Calculated properties

r2SCAN+U run on iron(II,III) oxide in No. 12 finished: magnetic moment per atom = 0.71 μ_B/atom [experimental value: Fe3O4 (spinel, Fd-3m): saturation moment per atom = 0.6 μB]
r2SCAN+rVV10 run on Bi2TeSe5 in No. 139 finished: magnetic moment per atom = 0.00 μ_B/atom
r²SCAN run on AuAl in No. 12 finished: magnetic moment per atom = 0.00 μ_B/atom
r²SCAN run on LiBe2AlO4 in No. 166 finished: magnetic moment per atom = 0.00 μ_B/atom
r²SCAN run on Ba8CeSnIr4O24 in No. 166 (remark: the magnetic order is undecided) finished: magnetic moment per atom = 0.00 μ_B/atom
BEEF-vdW run on TiW in No. 227 finished: magnetic moment per atom = 0.00 μ_B/atom
GGA-PBEsol run on Sc3TiW6Si8 in P21 finished: magnetic moment per atom = 0.00 μ_B/atom
r²SCAN run on Ca3Y2Sb4 in Pnma finished: magnetic moment per atom = 0.00 μ_B/atom
r²SCAN run on Co6NiGe in No. 225 finished: magnetic moment per atom = 1.38 μ_B/atom
r²SCAN run on Ca2Sc2O5 in Pbam finished: magnetic moment per atom = 0.00 μ_B/atom
r²SCAN run on Ti5NiN in No. 123 finished: magnetic moment per atom = 0.00 μ_B/atom
r²SCAN run on ZrVZn in No. 51 finished: magnetic moment per atom = 0.00 μ_B/atom
r2SCAN+U run on Ac4Mn3PdO12 in R-3 finished: magnetic moment per atom = 0.00 μ_B/atom
r2SCAN+rVV10 run on HfMoO5 in No. 129 finished: magnetic moment per atom = 0.00 μ_B/atom
r²SCAN run on Zr2Mn5Sn3 in No. 160 finished: magnetic moment per atom = 1.66 μ_B/atom
r2SCAN+rVV10 run on B3AsO6 in No. 146 finished: magnetic moment per atom = 0.00 μ_B/atom